First-principles data

Task: estimate the r2SCAN ΔSCF on r2SCAN+rVV10 geometries result for a C atom (in C8H10O2Ru; bonded to O and Ru; one of 2 alike) of the adsorbed product of the step Ru(dmbd)(CO)3 → Ru(dmbd)(CO)2* + CO (dmbd = 2,3-dimethylbutadiene) on hydroxylated (-111) surface of monoclinic HfO2 with 2.3 terminal and 2.3 bridging OH groups per nm² (coverage = 0.76/nm2) (remark: not checked against measurements; the product may have lower forms).
Answer: core-level C 1s binding-energy shift (relative to C bonded to O and Ru in gaseous Ru(dmbd)(CO)3) -1.13 eV, initial-state part of the C 1s shift (relative to C bonded to O and Ru in gaseous Ru(dmbd)(CO)3) -0.17 eV and final-state (screening) part of the C 1s shift (relative to C bonded to O and Ru in gaseous Ru(dmbd)(CO)3) -0.96 eV

Q: What does ωB97M-V//ωB97X-D3(BJ) give for the gas-phase ion-pair formation e⁻ + Zr(tBu)(OMe)3 → Zr(OMe)3⁺ + tBu⁻ + e⁻ (remark: not checked against measurements)?
A: The thermodynamic threshold energy at 0 K is 8.62 eV.

Task: estimate the LAK on r2SCAN geometries result for an O atom (bonded to 3 In and 1 Zn; 3.69 Å from the defect) at an O vacancy (charge +2; the missing O was bonded to 2 In and 1 Zn; nearest metals Zn at 2.2 Å, In at 2.3 Å, In at 2.4 Å, Zn at 2.7 Å and In at 3.0 Å) in In-Ga-Zn oxide (amorphous, 3:1:2 metal atomic ratio) (remark: such values missed their lab check; a learned potential made the glass; includes a lasting rearrangement of the glass).
Answer: ¹⁷O C_Q -1.52 MHz

Q: What does r2SCAN+rVV10//rev-vdW-DF2 give for CH3OH* → CH2OH* + H* on Ru(0001) at a DMPD precoverage of 1.3 nm⁻² (1.59 nm² cell, dmpd: 2,4-dimethylpentadienyl) (remark: the same calculation in rev-vdW-DF2 missed its lab check on clean surfaces' barriers; the clean surface's cell may differ in width)?
A: The change in apparent activation energy relative to the clean surface, both measured from the gas phase is 0.15 eV.

Q: What does r2SCAN-D4//ωB97X-D3(BJ) give for the gas-phase dissociative electron attachment e⁻ + Mg(NH2)(NHtBu) → Mg(NHtBu)⁻ + NH2 (remark: not checked against measurements)?
A: The thermodynamic threshold energy at 0 K is 2.38 eV.

Task: estimate the r2SCAN with HSE06 band edges result for Au substituting for Al in yttrium aluminum garnet (YAG) (24d site, 4 oxygen neighbours, average distance 1.77 Å, growth conditions that minimize the formation energy, with gold at 0 eV and aluminum at -6.85 eV relative to the pure elements) (remark: not converged with the cell's size; an unsure finite-size correction; not checked against measurements).
Answer: formation energy at the VBM for charge state +3 1.26 eV

Q: What does r2SCAN + T-matrix and Boltzmann transport give for Ce substituting for Zn in zinc oxide (defect charge +2, concentration 1e20 cm⁻³, carrier-phonon scattering not included) (remark: this method missed its lab check on dopants that give free carriers; the defect's scattering is probably a little low)?
A: The average inverse relaxation time for phonon-defect scattering at 1.5 THz (force-constant change ΔK only) is 39 ns⁻¹, the average inverse relaxation time for phonon-defect scattering at 2 THz (force-constant change ΔK only) is 110 ns⁻¹, the average inverse relaxation time for phonon-defect scattering at 3 THz (force-constant change ΔK only) is 76 ns⁻¹ and the average inverse relaxation time for phonon-defect scattering at 4 THz (force-constant change ΔK only) is 54 ns⁻¹.

Task: estimate the HSE06 hybrid DFT result for Ge substituting for In in ordered In0.5Al0.5P (space group P-4m2, tetragonal) (remark: a lower state may be missing; this method missed its lab check on levels).
Answer: ZPL energy for hole capture by the 0 charge state 1.87 eV, dFC (hole capture, initial charge state 0) 0.23 eV, average vibrational quantum for hole capture by a center of charge 0 39 meV, HR factor S, lower limit (h⁺ capture, charge state 0) 6.0, classical barrier for nonradiative hole capture in charge state 0 2.85 eV and free-to-bound emission peak (radiative hole capture, initial q = 0) 1.63 eV

Task: estimate the r2SCAN meta-GGA result for indium-doped CdTe (F-43m) with a dopant concentration of 2.3×10²⁰ atoms/cm³ (1.56% of the cadmium replaced) (periodic doping, neutral charge state, lattice vectors held at pristine r2SCAN+rVV10 values, SOC off) (remark: the same calculation in HSE06 missed its lab check).
Answer: theoretical Eg(doped) − Eg(undoped), taken between host-like band edges -0.064 eV

Q: What does r2SCAN meta-GGA give for interstitial H near the interface of Al2O3 on Ge(001) (0.5 Å into the amorphous Al2O3 from interface 2, the lower (001) face of Ge against Al2O3, bonded to 1 O at charge +1, bonded to 1 O at charge -1, Fermi level at the VBM of Ge, against H2 molecules) (remark: one site in one model; the H stays a proton, with its electrons on the stack's own atoms; not converged with the cell's size; not checked against measurements)?
A: The formation energy, charge state -1 is 0.24 eV.

Task: estimate the rev-vdW-DF2 result for adsorbed AlCl3 on the aluminum-terminated (110) surface of Al3Ta already bearing 8.6 CH3 per square nanometer (periodic surface cell of 1.4 square nanometres) (remark: an adsorbed state may be short-lived; the layer has a lower arrangement that the search missed).
Answer: longest Al–Cl bond in the adsorbed species 2.14 Å

Q: What does r2SCAN meta-GGA give for Si substituting for In complexed with Si substituting for In in bixbyite indium oxide (charge +2, C1 symmetry, local vibrational mode: the 4th highest of 8 found about its light atoms) (remark: further local modes may be missing)?
A: The normalized kinetic energy distribution (KED) weight in the mode for a neighboring O atom 1.69 Å away from the defect's Si is 0.44, the mode kinetic energy fraction on the defect Si with the shorter nearest-neighbor Si–O distance is 0.24, the fraction of the mode's kinetic energy on the defect Si atom that is farther from its nearest O is 0.08, the normalized kinetic energy distribution (KED) weight in the mode for a neighboring O atom 1.68 Å away from the defect's Si is 0.08, the normalized kinetic energy distribution (KED) weight in the mode for a neighboring O atom 1.67 Å away from the defect's Si is 0.05 and the normalized kinetic energy distribution (KED) weight in the mode for a neighboring O atom 1.70 Å away from the defect's Si is 0.02.

Q: What does r2SCAN+rVV10 give for a C atom (in CH3O; bonded to 3 H and O) of the adsorbed product of the step MeOH → OMe* + H* (MeOH dissociates at a bond to H) on clean InAs(110) slab (coverage = 0.64/nm2) (remark: the product may have lower forms)?
A: The d(C–H) is 1.10 Å, the d(C–O) is 1.41 Å and the vertical offset Δz from the highest non-H atom of the pre-adsorption surface is 2.3 Å.

Task: estimate the binary-encounter-Bethe (BEB) theory on G0W0 levels//ωB97X-D3(BJ) result for gaseous TeH(iPr) (name: hydrido(isopropyl)tellurium) (remark: not checked against measurements).
Answer: ⟨σ_ion v⟩ for Maxwellian electrons at kT_e = 2 eV 9.2e-16 m³/s, ⟨σ_ion v⟩ for Maxwellian electrons at kT_e = 3 eV 5.5e-15 m³/s, ⟨σ_ion v⟩ for Maxwellian electrons at kT_e = 5 eV 2.8e-14 m³/s and ⟨σ_ion v⟩ for Maxwellian electrons at kT_e = 10 eV 1.2e-13 m³/s

Task: estimate the HISS result for O_i defect in amorphous In-Ga-Zn oxide, cation ratio In:Ga:Zn = 2:1:3 (at a site where it rests at charge 0 as a peroxide ion, with O bonded to Zn at 1.95 Å, Zn at 2.13 Å, In at 2.24 Å, and O bonded to Zn at 2.02 Å, Ga at 2.16 Å, Zn at 2.47 Å) (remark: a learned potential made the glass; not checked against measurements, and a related check on crystals missed; one site in one model).
Answer: charge-state transition level (2-/0) under the CBM 1.23 eV and charge-state transition level (2-/0) referenced to the VBM 1.89 eV

Task: estimate the ωB97M-V//ωB97X-D3(BJ) result for the gas-phase reaction of CoCl2 with CH4 giving the oxidative-addition product CoH(CH3)Cl2.
Answer: Eckart tunneling factor at the highest transition state (100 °C, doublet path) 1.4, Eckart tunneling factor at the highest transition state (200 °C, doublet path) 1.2, Eckart tunneling factor at the highest transition state (300 °C, doublet path) 1.1 and Eckart tunneling factor at the highest transition state (400 °C, doublet path) 1.1

Task: estimate the r2SCAN meta-GGA result for MgZnO2 (Pmc21) with 12.5% of the Zn sites occupied by Ge (2.6×10²¹ cm⁻³) (ordered alloy, charge-neutral dopants repeated periodically, cell at the pristine-host r2SCAN lattice, dopant site symmetry m (Cs), spin-orbit omitted) (remark: not checked against measurements; the host is distorted throughout the cell; another form is close in energy, and other methods may prefer it).
Answer: valence-band shift ΔEv relative to the undoped crystal, aligned at the host cores -0.051 eV, Bloch character retained by the valence band edge 69 % and Ge contribution to the valence band maximum 0.1 %

Q: What does PBEsol on HSE06 geometries give for a substitutional S atom complexed with a substitutional B atom in cubic diamond (carbon) (charge 0, spin 1/2, about Cs symmetry, nucleus: S with 3 C at 1.70 to 1.76 Å and 1 B at 1.72 Å, part of the defect and with the most spin)?
A: The N↑ − N↓ in the atom's Voronoi cell is 0.296 electrons.

Q: What does HSE06 hybrid DFT give for a vacant N site complexed with Si substituting for Al in aluminum nitride (charge -1, spin 1/2, about Cs symmetry, nucleus: Al with 3 N at 1.93 to 1.95 Å, 2.71 Å from the atom with the most spin, mean of 2 alike) (remark: the isotropic part lacks core polarization)?
A: The smallest-magnitude principal value of the ²⁷Al hyperfine tensor is 290 MHz, the intermediate-magnitude principal value of the ²⁷Al hyperfine tensor is 300 MHz and the largest-magnitude principal value of the ²⁷Al hyperfine tensor is 351 MHz.

Task: estimate the r2SCAN-D4//ωB97X-D3(BJ) result for the pre-reaction complex for the gas-phase abstraction reaction Al(C2H5)3 + NH2 → Al(C2H4)(C2H5)2 + NH3 (S = 1/2) (remark: not checked against measurements).
Answer: ΔH(298 K) relative to separated reactants -177.5 kJ mol⁻¹

Q: What does PBEsol (partly with r2SCAN force constants) + T-matrix and Boltzmann transport give for C substituting for Al in sapphire (alumina) (-1 charge state, 1 × 10²⁰ defects per cm³, excluding scattering by free carriers, isotropic average) (remark: the same calculation in r2SCAN missed its lab check on dopants that give free carriers; the defect's scattering is probably a little low)?
A: The lattice thermal conductivity κL at 300 K for a boundary mean free path of 20 nm is 10.2 W/m·K, the lattice thermal conductivity κL at 300 K for a boundary mean free path of 100 nm is 15.9 W/m·K and the lattice thermal conductivity κL at 300 K for a boundary mean free path of 1000 nm is 23.3 W/m·K.

Task: estimate the HSE06 on r2SCAN+rVV10 geometries result for B1-phase AlN with Mg occupying 12.5% and Ge occupying 12.5% of cation sites (fully relaxed, single Al36Mg6Ge6N48 SQS) (remark: the same calculation in r2SCAN+rVV10 missed its lab check).
Answer: energy difference from the wurtzite phase, E − E_wurtzite 321.6 meV per formula unit

Q: What does HSE06 on r2SCAN geometries give for an O atom (bonded to 3 In; 3.26 Å from the defect) at an O vacancy (charge 0; the missing O was bonded to 1 In and 3 Zn; nearest metals In at 1.9 Å, Zn at 2.0 Å, Zn at 2.3 Å, Zn at 2.4 Å and In at 2.9 Å) in amorphous indium zinc oxide with an atomic In:Zn ratio of 1:1 (remark: such values missed their lab check; a learned potential made the glass; it may ionize in a larger cell)?
A: The ¹⁷O C_Q is 2.90 MHz.

Q: What does transition-state theory on RPBE with r2SCAN+rVV10's prefactor give for a single Au adatom on Cu(100) under 3% of biaxial tension (remark: not checked against measurements; the prefactor is assumed, and may be tenfold off)?
A: The exchange rate per path with a surface atom at 25 °C is 73 s⁻¹, the exchange rate per path with a surface atom at 100 °C is 9300 s⁻¹, the exchange rate per path with a surface atom at 250 °C is 2.3e+06 s⁻¹ and the exchange rate per path with a surface atom at 400 °C is 4.9e+07 s⁻¹.